Simulation summary

Within HSE06-D3(BJ)//r2SCAN+rVV10, the reaction MoCl5 → MoCl4* + Cl* at a full inhibitor layer of butanoic acid (bound by nPrCOOH + OH* → C4H7O2* + H2O; 4.5 per nm²) on amorphous Al2O3 with 7.2 OH per nm² (1.11 nm² cell) (remark: not checked against measurements; from a constrained structure, not a true saddle; one patch of a glass that a learned potential made; the slab has a lower form) is found to have an energy of the transition state with respect to the separated reactants of 2.62 eV, an ETS − EIS, with the adsorbed state as initial state (IS) of 3.20 eV and a transition-state energy difference between the inhibited and uninhibited surfaces (inhibited − uninhibited, each at its best site) of 4.58 eV.
Ti on Ga's site at the coherent twin boundary on (111) in GaP in F-43m (a rotation twin, charge +1, relative to its site in the bulk on the polar fault's lower-energy side) was studied in r2SCAN (VASP) (remark: not checked against measurements; uncertain by about 0.005 eV from the potential step across the fault), where its E_site (hexagonal stacking, 1.2 Å from the fault midplane toward the anion face) equals -0.048 eV, its E_site at d = 2.0 Å from the fault center (cation-face side, cubic layer) equals -0.033 eV, its relative energy of the site in a cubic-stacked layer 4.3 Å from the fault centre towards the anion-terminated face equals -0.007 eV, its E_site at d = 5.1 Å from the fault center (cation-face side, cubic layer) equals 0.008 eV and its relative energy of the site in a cubic-stacked layer 7.5 Å from the fault centre towards the anion-terminated face equals 0.000 eV.
Within r²SCAN, a Zn atom (bonded to 3 O; to 4 O without the defect; 3.05 Å from the defect) at an O vacancy holding one H (charge +1; as H on metal; the missing O was bonded to 2 In and 2 Zn; nearest metals In at 1.9 Å, In at 2.4 Å, Zn at 2.8 Å, Zn at 2.8 Å and Zn at 3.0 Å) in amorphous InGaZnO4 (cooled at 270 K/ps) (remark: not checked against measurements; a learned potential made the glass; without the cell's charged background, about 0.2 eV higher per unit of positive charge; with the core hole its sign may differ) is found to have a Zn 1s binding energy shift without final-state effects, relative to the Zn average in the defect-free film of 0.98 eV and a ΔEB(Zn 1s, initial state) with respect to the same site in the defect-free cell of 0.69 eV.
the reaction CH2CH* → CH2* + CH* on Cu(111) was studied in harmonic transition-state theory on r2SCAN+rVV10//rev-vdW-DF2 (remark: the same calculation in rev-vdW-DF2 missed its lab check on barriers), where its log₁₀ of the forward rate constant kf (s⁻¹) at 200 °C equals -3.4, its log₁₀ of the forward rate constant kf (s⁻¹) at 300 °C equals -0.6, its log₁₀ of the forward rate constant kf (s⁻¹) at 400 °C equals 1.4 and its log₁₀(k_−1/s⁻¹), reverse step, per site with θ = 1 for each reacting adsorbate, T = 300 °C equals 10.2.
Within r2SCAN+rVV10, a loss peak (mostly the O-H stretch of OH bonded to Si) in the infrared difference spectrum (after less before, reacting groups only, field normal to the surface, 20 cm-1 line width) of the step O-H* + SiMe3(NMe2) → O-SiMe2(NMe2)* + CH4 on amorphous SiO2 with 4.1 OH per nm² (1.5 nm² cell) (remark: not checked against measurements; one small patch, and a learned potential made the glass; noisy force constants; the product may have lower forms) is found to have a decrease in IR intensity per cell (single-line equivalent, matched by peak height) of 60 km/mol.
Within PBE0-D3(BJ)//ωB97X-D3(BJ), F atom loss from gaseous SiFClBr2 to form SiClBr2 (remark: not checked against measurements) is found to have a BDE at 0 K of 6.18 eV.
Interstitial copper in zinc-blende AlP in F-43m, no. 216 (1×10²⁰ cm⁻³ of defects in the +1 charge state, neglecting phonon-carrier scattering) was studied in r2SCAN + T-matrix and Boltzmann transport (remark: this method missed its lab check on dopants that give free carriers; the defect's scattering is probably a little low), where its mean phonon scattering rate at 1 THz due solely to defect-induced IFC changes equals 0.0059 ns⁻¹, its mean phonon scattering rate at 1.5 THz due solely to defect-induced IFC changes equals 0.042 ns⁻¹, its mean phonon scattering rate at 2 THz due solely to defect-induced IFC changes equals 0.20 ns⁻¹, its mean phonon scattering rate at 3 THz due solely to defect-induced IFC changes equals 4.3 ns⁻¹, its mean phonon scattering rate at 4 THz due solely to defect-induced IFC changes equals 25 ns⁻¹ and its mean phonon scattering rate at 6 THz due solely to defect-induced IFC changes equals 37 ns⁻¹.
An In atom (bonded to 5 O at 2.02 to 2.35 Å) in amorphous In-Ga oxide (In:Ga = 3:1) (defect-free, quenched sample 1) was studied in r2SCAN with semicore states (remark: such values missed their lab check, which had only other elements; a learned potential made the glass), where its ¹¹⁵In NQCC (C_Q) equals -208 MHz.
the reaction SiBr2N(CH3)2* → N(CH3)2* + SiBr2* on Si-terminated C49-TiSi2(021) (axes a < c < b) was studied in optB88-vdW//rev-vdW-DF2 (remark: not checked against measurements), where its ΔE_rxn (species adsorbed separately) equals -0.33 eV.
interstitial hydrogen in amorphous indium gallium zinc oxide (In:Ga:Zn = 1:3:6) (Δμ = 0 relative to ½H2, EF = CBM, sample 3 with 154 atoms) was studied in HSE06 (relaxed in HSE06) (remark: a learned potential made the glass; not checked against measurements), where its minimum formation energy among the sites for charge +1 equals -0.68 eV, its lowest formation energy over sites at charge -1, considering only hydride configurations at -1 equals 0.38 eV and its formation energy of a hydroxyl with two nearby trapped electrons at the most stable site in charge state -1 equals 0.44 eV.
Within rev-vdW-DF2, solid Ti2(C6H18N4Si)2(NMe2)4 (C6H18N4Si has SMILES CN(C)[Si]([N-2])(N(C)C)N(C)C) (molecular crystal, space group P-1, Z = 1 in the primitive cell) is found to have a calculated density of 1.253 g/cc and a lowest non-acoustic phonon frequency at the Gamma point of 36 cm^-1.
Within r2SCAN+rVV10, adsorbed Ir cluster of size n = 3 on W(110) (lowest-energy non-flat-lying structure) is found to have a shortest intracluster Ir–Ir distance of 2.39 Å, a shortest adsorbate–W(surface) distance of 2.48 Å, a sum of the Bader charges of the cluster atoms of -1.75 e, a ms of the cluster (Hirshfeld, net) of 0.0 μB and a cluster–substrate binding energy excluding the relaxation of the detached cluster (positive = bound) of 13.39 eV.
the aqueous cleavage of the Si-O bond of Si(CH3)3-OSi(OH)3 (a cluster model of a silylated oxide or low-k film) by water (helped by H2SO4) (direct reaction with 1 M pre-associated etchant without forming an adduct, 3 extra explicit solvent waters) was studied in PBE0-D3(BJ)/SMD//B3LYP-D4 (remark: this method missed its lab check), where its ΔG of the reactant complex vs. separated reactants (25 °C) equals 9.0 kJ mol⁻¹, its Gibbs energy of the transition state relative to the separated reactants (Si-O forms, Si-O breaks and H transfer, 25 °C) equals 90.6 kJ/mol and its G_rel of the product complex (25 °C, reference: infinitely separated reactants) equals 27.1 kJ mol⁻¹.
an extra Zn atom in amorphous TiN (relaxed from the largest voids, mean over sites) was studied in RPBE on r2SCAN geometries (remark: the same calculation in r2SCAN missed its lab check; a learned potential made the glass; single hops understate the barrier to diffusion), where its activation energy of the lowest-barrier elementary jump equals 1.33 eV and its solution energy at the transition state of the lowest-barrier hop (bulk Zn reference) equals 2.87 eV.
Within r2SCAN+rVV10, SiHMe3 adsorbed on bare Ti(0001) (undissociated, 0.84 molecules/nm²) (remark: the slab's magnetism is unchecked; the slab's magnetism is probably much exaggerated; at best metastable, as a reacted form is lower in r2SCAN+rVV10; some Bader basins are ill defined) is found to have an adsorbate charge state from Bader charge analysis (net charge, electron gain negative) of -0.32 e.
Within r2SCAN+rVV10, a free-standing (011) film of 8 cation layers cut from polar orthorhombic (Pca21) ZrO2 (polar axis c, with 1 × (OH⁻ added on the positive face and H⁺ added on the negative face) per 38 Å² cell) (remark: not checked against measurements; sensitive to the arrangement of H) is found to have a vacuum level offset ΔE_vac (positive polar face minus negative polar face) of 1.14 eV.
Within r²SCAN, an ordered alloy formed by replacing 1 out of every 16 Si atoms with Ge in Si in Fd-3m, no. 227 (neutral Si15Ge supercell, space group F-43m) is found to have a lattice constant a_avg expressed for the parent unit cell of 5.453 Å and a misfit volume per Ge solute atom with respect to the pure host of 2.3 Å^3.
host O atom near the interface of a-Al2O3 on a-InGa3Zn2O8 (1.6 Å into the amorphous InGa3Zn2O8 from interface 2, total charge +1, reaction: O-H → H on another O, sought towards the channel's middle) was studied in HSE06 + transition-state theory with a kT/h prefactor (remark: one path at one site in one model; not checked against measurements), where its log10 of the forward rate constant (s⁻¹) from the ZPE-corrected barrier at 125 °C equals 7.2 and its log10 of the forward rate constant (s⁻¹) from the ZPE-corrected barrier at 400 °C equals 9.8.
P63mc ZnO containing 1.2×10²¹ cm⁻³ of Mo_Zn substitutional defects (2.78% of Zn sites) (neutral impurities periodically arranged on sites of 3m symmetry, undoped crystal's r2SCAN cell dimensions, no spin-orbit interaction) was studied in r²SCAN (remark: not checked against measurements; the Fermi level is uncertain), where its EF − EC equals 1.627 eV.
Ir(EtCp)(chd) adsorbed on Ir(211) (chd: 1,3-cyclohexadiene) was studied in rev-vdW-DF2 (remark: this method missed its lab check on binding energies), where its ΔG_ads (harmonic approximation, 200 °C, 10 Pa) equals -3.52 eV, its ΔG_ads (harmonic approximation, 300 °C, 10 Pa) equals -3.20 eV and its ΔG_ads (harmonic approximation, 400 °C, 10 Pa) equals -2.89 eV.
The band of the O-H stretch of hydrogen-bonded OH bonded to two Hf and Mo (one mode per cell) at the reacting site after the step Mo(CO)6 → Mo(CO)5* + CO on hydroxyl-terminated monoclinic HfO2(-111) with 2.3 terminal and 2.3 bridged OH per nm² (simulation cell of 1.3 nm²) was studied in rev-vdW-DF2 (remark: such values missed their lab check in r2SCAN+rVV10; the product may have lower forms), where its harmonic vibrational wavenumber ν̃ equals 2534 cm^-1.
Oxygen-site nitrogen in bixbyite Y2O3 (charge +2, spin 1/2, about C1 symmetry, nucleus: Y with 5 O at 2.20 to 2.27 Å and 1 N at 2.30 Å, 2.3 Å from the atom with the most spin) was studied in HSE (remark: the isotropic part lacks core polarization), where its A_iso(⁸⁹Y) equals 5.08 MHz and its A_dip(⁸⁹Y) (A∥ = A_iso + 2A_dip) equals 0.29 MHz.
the gas-phase Cl-loss channel [TaCl5]⁺ → [TaCl4]⁺ + Cl was studied in ωB97M-V//ωB97X-D3(BJ) (remark: not checked against measurements), where its dissociation energy at 0 K equals 0.49 eV.
A surface Co atom (bonded to 9 Co, and to 2 C of the adsorbate; 0.1 Å above the adsorbate-free surface's top heavy atom) beside intact adsorbed hexafluorobutadiene on Co(0001) (clean surface) (areal coverage of 1.19 per square nanometer) was studied in r2SCAN+rVV10, where its length of the shortest cobalt–cobalt bond equals 2.43 Å, its d_max(Co–Co) equals 2.53 Å, its d_min(Co_surf–C_ads) equals 1.90 Å and its maximum bond length r_max(Co–C_ads) equals 2.13 Å.